DFT results

compound  space group  theory  result
calcite-type AlBO3  R-3c  a calculation of effective masses (r2SCAN on HSE06's structure, without spin-orbit coupling)  effective hole mass mh* along the direction of smallest mass 1.68 m_0; maximum eigenvalue of the hole effective-mass tensor 2.42 m_0; VB1–VB2 splitting at the VBM 0.00 eV; smallest vertical gap to the next band up among states near the conduction band edge 0.73 eV; smallest separation ΔE_min to the next band for near-edge hole states 0.00 eV
Ba2PtTiO6  Fm-3m, No. 225  a calculation of effective masses (r2SCAN on HSE06's structure, without spin-orbit coupling)  effective hole mass mh* along the direction of smallest mass 2.507 m_0; maximum eigenvalue of the hole effective-mass tensor 2.507 m_0; VB1–VB2 splitting at the VBM 0.00 eV